Task: estimate the LAK on r2SCAN geometries result for an O atom (bonded to 1 In, 1 Ga and 2 Zn; 3.07 Å from the defect) at interstitial H (charge +1; as a hydroxyl; nearest metals Ga at 2.4 Å, Zn at 2.4 Å, Zn at 2.5 Å, Zn at 2.8 Å and Ga at 2.9 Å) in InGaZnO$_{4}$ (amorphous) (remark: such values missed their lab check; a learned potential made the glass; the sign means little, as η is near 1).
Answer: ¹⁷O QCC (C_Q) -3.13 MHz